First-principles data

Formula; Symmetry; Case; Method; Remark; Result
one extra Ni atom in amorphous SiC:H containing 42% H; -; in the -1 charge state, mean over the most stable site of each cell; r2SCAN; the glass is a bond-switching model; net magnetic moment (spin) 1 μB
reaction Mo(PF3)* → Mo* + PF3* on Mo/N-terminated β-Mo2N(001); -; -; optB88-vdW//rev-vdW-DF2; this method puts whole depositions too far uphill; surface reaction energy ΔE, each adsorbate in its own cell 0.27 eV
the gas-phase dissociation La(NEtMe)2(OH) → La(NEtMe)(OH) + NEtMe; -; -; r²SCAN-D4//ωB97X-D3(BJ); not checked against measurements; 0 K bond dissociation energy 3.11 eV
clean m-ZrO2(-111); -; "C atom (bonded to 3 H and N; C-N 1.43 Å; one of 7 alike) of intact adsorbed Sn(NMe2)4, surface coverage 0.75 nm⁻²"; r²SCAN ΔSCF on r²SCAN+rVV10 geometries; its lab check passed, but had no case like this; C 1s core ionization energy (relative to the vacuum level of the surface with no adsorbate, calibrated using one experimental peak) 290.09 eV
S/Cu(111) at a coverage of 9.1 atoms/nm²; -; recoil ejection of S from the surface, momentum imparted along the outward normal to the topmost atom, S, held to the surface by 3 S-Cu bonds, 0.66 nm² surface cell at 0 K; r²SCAN molecular dynamics; this method missed its lab check on differences between elements' cohesive energies; "minimum recoil energy for ejection 6.70 eV; minimum recoil energy for ejection over the removal energy at frozen geometry 1.10"
hafnon (HfO4Si); -; fluorine–titanium complex (FO–TiHf), charge-state-specific ground-state geometry; r2SCAN; not checked against measurements; "lowest eigenvalue of the elastic dipole tensor in charge state +1, with the Fermi level at the VBM (positive for lattice expansion) -11.4 eV; intermediate principal double-force moment of the defect (elastic dipole, positive = expansive), charge +1, Fermi level at the top of the valence band -7.3 eV; most positive principal value of the elastic dipole tensor for charge state +1, Fermi level pinned at the VBM (positive for an expansive defect) -3.4 eV"
an O vacancy near the interface of SiO2 on the polar faces of 4H-SiC (model 3); -; 0.6 Å into the amorphous SiO2 from interface 2, the C face, (000-1), of 4H-SiC against SiO2, total charge +1, reaction: among the atoms of Si-H-C, a step that breaks C-H and Si-H and forms C-Si and O-H; r²SCAN + transition-state theory with a kT/h prefactor; "one path at one site in one model; a more direct path may be much lower; the reactants have a lower arrangement; not checked against measurements"; "log₁₀ of the forward reaction rate (s⁻¹) including zero-point energy at 125 °C 6.2; log₁₀ of the forward reaction rate (s⁻¹) including zero-point energy at 400 °C 9.2"
Ge-Ge bond scission of the native-oxide-covered Ge model cluster Ge(OGeH3)2(GeH3)-GeH3 by OH⁻ in water; -; 3 added explicit waters, c(etchant) = 1 mol/L, along the associative path; ωB97M-V/SMD//B3LYP-D4; this method missed its lab check; "ΔE_el(separated reactants → reactant complex) -45.5 kJ/mol; TS1 electronic energy relative to the free reactants (Ge-O bond forms) -28.2 kJ/mol; electronic energy of adduct IM1 with respect to the separated reactants -54.7 kJ/mol; electronic energy of the second transition state (Ge–Ge bond breaking) with respect to the isolated reactants -18.1 kJ/mol; E_elec rel. to isolated reactants (2nd intermediate, bond broken, new group on centre) -28.3 kJ/mol; electronic energy of the hydrogen-transfer transition state (TS3) referenced to the infinitely separated reactants 9.5 kJ/mol"
hydroxylated anatase TiO2(001), with 4.7 terminal OH per nm²; -; reaction OH* + EtOH → OEt* + H2O (surface group's replacement), 1.28 nm² cell; ωB97M-V//r²SCAN+rVV10; not checked against measurements; "E_ads before reaction (negative = bound) -0.74 eV; E(separated products) − E(separated reactants) -0.24 eV; reaction energy excluding product desorption (separated reactants to adsorbed products) -0.58 eV; desorption energy of the volatile product 0.34 eV"
amorphous Ga2O3 (a-Ga2O3); -; "Ga atom (bonded to 4 O; 3.88 Å from the defect) at interstitial H (charge -1; as a hydroxyl; nearest metals Ga at 2.5 Å, Ga at 2.6 Å, Ga at 2.9 Å, Ga at 3.2 Å and Ga at 3.2 Å)"; HSE06 on r²SCAN geometries; "such values missed their lab check; a learned potential made the glass; it may ionize in a larger cell; metals trap two of the electrons"; ⁷¹Ga C_Q -19.6 MHz
Si on N's site with added H near the interface of Si3N4 on the polar faces of GaN; -; 3.9 Å from the Si3N4/Ga-face GaN(0001) interface (interface 1), on the GaN side; r2SCAN; "one site in one model; includes a wider rearrangement of the stack; its depth differs with its charge; not checked against measurements"; passivation reaction energy relative to H2 molecules, with the Fermi level at GaN midgap (negative if exothermic) 0.73 eV
fluorine adatom on nitrogen-precovered iridium (111) (3.9 × 10¹⁴ N atoms/cm²); -; 1.03 nm² of surface per periodic cell; rev-vdW-DF2; this method missed its lab check on clean surfaces; "ΔE_ads (negative for stable adsorption) -3.64 eV; adsorption energy difference from the bare surface (positive if weaker) 0.00 eV"
interstitial hydrogen in amorphous indium tungsten oxide (In:W = 14:1); -; Δμ = 0 relative to ½H2, E_F = CBM, sample 5 with 156 atoms; DD-PBE0; "a learned potential made the glass; the activation energy is too high, to judge by measurements on In-Ga-Zn oxides"; sum of the lowest formation energy and the long-range migration barrier, charge +1 0.11 eV
HfO4Zr; Pc; carbon dopant on an oxygen site (CO), O site, CN = 2 Hf + 2 Zr, ⟨d⟩ = 2.19 Å, M = 0 μB (q = +2) and 1 μB (q = +1), metastable geometry for q = +2; r2SCAN; "one charge is never the lowest (negative U); such values missed their lab check"; luminescence band width at 0 K for capture of an electron by the defect with charge +2 0.54 eV
the gas-phase abstraction Cu(Me-amd) + H → Cu(CH3NC(CH2)NCH3) + H2; -; Me-amd: N,N'-dimethylacetamidinate; PW6B95-D3(BJ)//ωB97X-D3(BJ); the same calculation in ωB97M-V missed its lab check on activation energies; activation enthalpy at 298 K relative to the separated reactants on the doublet surface 21.4 kJ/mol
aqueous cleavage of the Si-N bond of Si(OSi(OH)3)(OH)2-NHSiH3 (a cluster model of nitride with silica on it) by HF with HCl; -; explicit solvation by 3 extra waters, 1 molar etchant in preassociated form, associative channel; r²SCAN-D4/SMD//B3LYP-D4; "this method missed its lab check; ωB97M-V's Si-N barriers are far below those from measured etch rates"; "Gibbs free energy barrier at 25 °C (largest rise from the reactants or any preceding minimum) 22.3 kJ/mol; log10 of the Eyring rate constant per bond (s⁻¹) at 25 °C and 1 M preassociated etchant 8.9"